DFT results

According to RPA+ on r²SCAN's orbitals, diffusion of interstitial K in θ-aluminum oxide (+1 charge state) (remark: this method missed its lab check) has a migration barrier along [0 1 0] of 0.75 eV.
At the CCSD(T) embedded in RPA+ level, diffusion of interstitial In in zinc-blende boron nitride (+3 charge state) (remark: In r2SCAN a form with the displaced host atom further from the guest, or the host further rearranged, lies up to 0.3 eV below the lowest compact form; this method missed its lab check) shows a barrier to long-range migration in 3D of 4.97 eV.
According to r²SCAN on a learned potential's paths, In vacancy hopping in hexagonal InGaO3 (P63/mmc) (ion charge: 3, path: the easiest) has an E_mig of 2.39 eV.
According to DFT-HSE06, diffusion of interstitial Be in gallium nitride (+2 charge state) has an energy barrier for migration within the (0 0 1) plane of 0.82 eV.
At the DFT-r2SCAN level, diffusion of interstitial Fe in bulk 2H-tungsten diselenide (P63/mmc) (neutral, unpaired electrons: 2) shows an energy barrier for migration within the (0 0 1) plane of 0.70 eV and an upper bound on the 3D migration barrier of 1.38 eV.
According to DFT-r2SCAN, diffusion of interstitial C in C54 titanium disilicide (Fddd) has a migration barrier along [1 0 0] of 1.01 eV, an upper bound on the migration barrier in the (0 1 0) plane of 1.03 eV and an upper bound on the 3D migration barrier of 1.07 eV.
At the RPA+ on r²SCAN's orbitals level, the N–vacancy pair moving on the O sublattice in β-gallium(III) oxide (-1 charge state) (remark: this method missed its lab check) shows a migration barrier along [0 1 0] of 4.06 eV.
At the DFT-r2SCAN level, diffusion of interstitial H in aluminum arsenide (+1 charge state) shows an E_mig for 3D diffusion of 0.50 eV.
According to DFT-HSE06, the Te–vacancy pair moving on the Si sublattice in 4H-silicon carbide (+1 charge state, unpaired electrons: 1) (remark: this method missed its lab check) has a (0 0 1) in-plane migration barrier of 6.12 eV.
According to RPA+ on HSE06's orbitals, P migration by the interstitial mechanism in HfO2 (polar orthorhombic, charge +5) (remark: r2SCAN's value in the smaller cell, where this and the later corrections are taken, differs from the larger cell's by 0.23 eV; this method missed its lab check) has a migration barrier along [0 0 1] of 1.48 eV.
At the RPA+ on HSE06's orbitals level, diffusion of interstitial Si in aluminum nitride (neutral) (remark: this method missed its lab check) shows a (0 0 1) in-plane migration barrier of 0.68 eV.
According to RPA+ on HSE06's orbitals, diffusion of interstitial Li in ordered zinc-blende InGaAs2 (+1 charge state) (remark: The program warned of gap_may_close) has a (0 0 1) in-plane migration barrier of 0.53 eV.